1. Ba2SrHf3O9 [Amm2], on the lattice of Ba2SrTi3O9: PBEsol (remark: doubtful) hole mass (harmonic mean over directions) 0.565 m_e
2. Sc2Ge2Te5 [P-3m1], +0.5% biaxial strain in the (11-20) plane: r²SCAN+rVV10 (remark: doubtful) hole mass (harmonic mean over directions) 0.863 m_e
3. defect chalcopyrite mercury gallium selenide, +1.5% uniaxial strain along [001], other dimensions held: PBE hole mass (harmonic mean over directions) 0.240 m_e
4. zirconium germanate [P-4m2]: PBE (remark: doubtful) hole mass (harmonic mean over directions) 1.598 m_e
5. strontium oxide [P4/nmm]: PBE+D3(BJ) hole mass (harmonic mean over directions) 1.466 m_e
6. Lu2GaAlO6 [C2/m]: PBE hole mass (harmonic mean over directions) 2.610 m_e
7. GeH2Mg2O5 [Imm2]: PBE+D3(BJ) hole mass (harmonic mean over directions) 5.944 m_e
8. Ge4SSe3 [Pm]: LDA (remark: doubtful) hole mass (harmonic mean over directions) 0.544 m_e
9. Cu4ClI3 [Cm], +5.4% shear strain between [001] and [010]: PBEsol hole mass (harmonic mean over directions) 0.505 m_e, energy relative to the unstrained cell 3.207 meV/atom, shear stress 0.781 GPa
10. SnSiO4 [C2], +1.5% uniaxial strain along [010]: PBEsol (remark: doubtful) hole mass (harmonic mean over directions) 6.830 m_e
11. SrPbTi2O6 [Pmm2]: PBEsol (remark: doubtful) hole mass (harmonic mean over directions) 1.436 m_e
12. La2O6W [Ccce]: PBEsol (remark: doubtful) hole mass (harmonic mean over directions) 1.909 m_e
13. HfSnSi2O8 [I-4m2]: PBE hole mass (harmonic mean over directions) 2.428 m_e
14. Ba2SrTi3O9 [Amm2]: r²SCAN (remark: doubtful) hole mass (harmonic mean over directions) 1.226 m_e
15. Mg4O8SnZr [P2/m], +4.5% biaxial strain in the (001) plane: rev-vdW-DF2 hole mass (harmonic mean over directions) 1.379 m_e
16. HfO8SiTi2 [C2/m]: PW91 hole mass (harmonic mean over directions) 2.455 m_e